Simulation summary

crystal; space group; functional; valence-band hole effective mass within the ab plane [m_e]
HgNaCsF6; P312; r2SCAN meta-GGA; 44